Computed values

[rSCAN] tetragonal Cu2GeP2 (I-42d), fixed Cu2SiP2 cell: density of states within about 0.2 eV of the Fermi level = 0.037 states/eV per atom
[GGA-PBEsol] cubic AgTi7 (Fm-3m): density of states within about 0.2 eV of the Fermi level = 1.859 states/eV per atom
[r²SCAN] hexagonal Ni7Ge (P-6m2), (0001) in-plane biaxial strain of +3.6%, no out-of-plane cell relaxation: density of states within about 0.2 eV of the Fermi level = 1.230 states/eV per atom, spin polarisation near the Fermi level = -67.42 %, largest spin moment on one atom = 0.815 μB
[WC] monoclinic ZrTi2NiSi4 (Pm): density of states within about 0.2 eV of the Fermi level = 0.581 states/eV per atom
[r²SCAN] monoclinic Co2NiCu (P21/m), +3% strain applied along the [100] axis: density of states within about 0.2 eV of the Fermi level = 0.918 states/eV per atom, spin polarisation near the Fermi level = -67.60 %, largest spin moment on one atom = 1.995 μB, energy relative to the unstrained cell = 6.783 meV/atom, uniaxial stress, positive in tension = 6.114 GPa
[r²SCAN] cubic Rb2TaBr6 (Fm-3m), fixed K2TaBr6 cell: density of states within about 0.2 eV of the Fermi level = 0.983 states/eV per atom
[BLYP] trigonal SrLaZn2Si2 (P-3m1), +2.25% (0001) biaxial strain: density of states within about 0.2 eV of the Fermi level = 0.405 states/eV per atom, energy relative to the unstrained cell = 10.14 meV/atom, mean in-plane stress, positive in tension = 2.694 GPa
[HSE] monoclinic WAs2 (tungsten diarsenide) (C2/m), -1.2% (100) biaxial strain: density of states within about 0.2 eV of the Fermi level = 0.271 states/eV per atom
[r²SCAN] Ni3Si4 (C2/m), +2.4% biaxial strain in the (010) plane (remark: doubtful: the k-mesh, or the interpolation on it, may be too coarse): density of states within about 0.2 eV of the Fermi level = 0.309 states/eV per atom
[HSEsol] V5AlC2 (Immm): density of states within about 0.2 eV of the Fermi level = 0.327 states/eV per atom
[r²SCAN] Ru (Fm-3m), +1% biaxial strain in the (111) plane, other dimensions held: density of states within about 0.2 eV of the Fermi level = 1.067 states/eV per atom, mean Fermi velocity = 6.919 10⁵ m/s, energy relative to the unstrained cell = 6.756 meV/atom, mean in-plane stress, positive in tension = 7.736 GPa
[LDA] rhombohedral ordered Sn0.5Ge0.2Si0.3 (R3m): density of states within about 0.2 eV of the Fermi level = 0.086 states/eV per atom
[TPSS] VPd3 (Pm-3m), +1.5% uniaxial strain along [001]: density of states within about 0.2 eV of the Fermi level = 1.087 states/eV per atom, spin polarisation near the Fermi level = 85.34 %, largest spin moment on one atom = 1.374 μB, energy relative to the unstrained cell = 1.477 meV/atom, uniaxial stress, positive in tension = 2.109 GPa
[GGA-PBEsol] TiFePtNi (P4mm), on the lattice of MnFePtNi: density of states within about 0.2 eV of the Fermi level = 0.985 states/eV per atom, mean Fermi velocity = 2.416 10⁵ m/s, spin polarisation near the Fermi level = -69.34 %, largest spin moment on one atom = 2.508 μB
[r²SCAN] hexagonal Hf3Zr3PdSb2 (P-62m), +1.5% (0001) biaxial strain: density of states within about 0.2 eV of the Fermi level = 0.519 states/eV per atom, mean in-plane stress, positive in tension = 3.394 GPa
[HSE] tetragonal CoCuIn (I4mm), at 8 GPa: density of states within about 0.2 eV of the Fermi level = 0.258 states/eV per atom, mean Fermi velocity = 8.026 10⁵ m/s